Simulation summary

Formula	Space group	System	Functional	Remark	Result
In4Al4NAs7	R3m, #160	-	N12	-	volume per atom 23.3 Å³/atom
Y2PtO2	I4/mmm	-	WC	doubtful	mean density of states in a window of roughly ±0.2 eV centred on EF 0.006 states/eV per atom
Cu2CdGeSeTe3	Cm, #8	under biaxial strain of +1.5% in the (001) plane	LAK	-	computed energy band gap 0.24 eV
Li2HgBr4	I-42m	at 0.5 GPa	PBEsol+D3(BJ)	without LO-TO splitting	maximum zone-center phonon frequency (no LO-TO splitting) 361 cm^-1
ZrIn3	I4/mmm, #139	under biaxial strain of +1.2% in the (001) plane	HSEsol	-	volume per atom 22.0 Å³/atom
Mo3B4	Immm, #71	-	GGA-PBEsol	without LO-TO splitting	maximum zone-center phonon frequency (no LO-TO splitting) 784 cm^-1
SnHfO3	P21/m, #11	lattice fixed to that of PbHfO3	r²SCAN	-	average nearest-neighbor distance ⟨dNN⟩ 2.126 Å; average distance from the Sn site to its 4 nearest neighbors 2.277 Å
MgSc2CSn	P4/mmm, #123	-	BEEF-vdW	-	volume per atom 18.3 Å³/atom